First-principles data

[transition-state theory on optB88-vdW//r2SCAN+rVV10] clean TiN(100) surface, RuO4 adsorbed on a full inhibitor layer of hexafluoroacetylacetone (enol) (bound by Hhfac → C5HO2F6* + ½ H2; 2.8 per nm²), less one molecule per cell,, 1.78 nm² cell (remark: not checked against measurements; its electronic state is in doubt; with estimated vibrations): Arrhenius activation energy Ea,des for desorption of the intact molecule, T = 250 °C = 6.67 eV, log10 of the rate coefficient for molecular desorption in s⁻¹ at 150 °C = -61.6, log10 of the rate coefficient for molecular desorption in s⁻¹ at 250 °C = -46.4, log10 of the rate coefficient for molecular desorption in s⁻¹ at 350 °C = -36.1
[ωB97M-V//r2SCAN+rVV10] hydroxylated m-HfO2(-111) (2.3 terminal OH/nm², 2.3 bridging OH/nm²), tetrakis(dimethylamido)hafnium adsorbed on a full inhibitor layer of aniline (bound by aniline + OH* → C6H6N* + H2O; 4.6 per nm²), less one molecule per cell,, 1.31 nm² cell (remark: not checked against measurements): E_ads of the molecule (negative = bound) = -0.87 eV
[optB88-vdW//r2SCAN+rVV10] bare Cu(111), reaction C4H7O2* → C4H7O* + O* at a full inhibitor layer of butanoic acid (bound by nPrCOOH → C4H7O2* + ½ H2; 6.1 per nm²), 1.48 nm² cell (remark: r2SCAN+rVV10 missed its lab check on layers' densities and losses): kinetic barrier = 2.20 eV
[transition-state theory on r2SCAN+rVV10] W(110) with a (2×1) array of threefold-coordinated O adatoms at a coverage of 0.5 ML, reaction [C4H9S]* + Hf(NMe2)4 → NMe2* + [C4H9S]Hf(NMe2)3 (Hf(NMe2)4 = tetrakis(dimethylamido)hafnium) at a full inhibitor layer of butanethiol (bound by BuSH → C4H9S* + ½ H2; 5.3 per nm²), less one molecule per cell,, 1.70 nm² cell, gas at 10 Pa (remark: not checked against measurements; from a constrained structure, not a true saddle; the reference layer relaxed to a lower form; with estimated vibrations): lg(A/s⁻¹) for the forward reaction of the adsorbed reactant, T = 250 °C = 8.1, log10 k_fwd (k_fwd in s⁻¹, adsorbed reactant) at 250 °C = -20.3
[transition-state theory on r2SCAN+rVV10] a-SiO2 at 4.1 OH nm⁻² with surface-bound O-Mo(PhEt)(PhEt·H)* from the bis(ethylbenzene)molybdenum + O-H* step that moves H onto a PhEt ring, reaction Mo(PhEt)(PhEt·H)* + H2 → Mo(PhEt·H)(H2)* + PhEt (with the co-reactant's H-H bond parted), 1.45 nm² cell, gas at 10 Pa (remark: not checked against measurements; a lower path may exist; one patch of a glass that a learned potential made; the precursor's own reaction is doubtful; the slab has a lower form): log10 k_fwd (k_fwd in s⁻¹, adsorbed reactant) at 250 °C = 1.4